Compound & Functional & Conduction band offset ΔE$_c$ (positive if lower in the first layer) [eV] & Valence band offset ΔE$_v$ (positive if lower in the second layer) [eV] & Calculated band gap of the first layer [eV] & Calculated band gap of the second layer [eV] \\
\hline
In0.375Ga0.625As/In0.25Al0.75As0.875Sb0.125 on In0.375Ga0.625As(001) & HSE06+SOC & 0.776 & 0.221 & 0.743 & 1.74 \\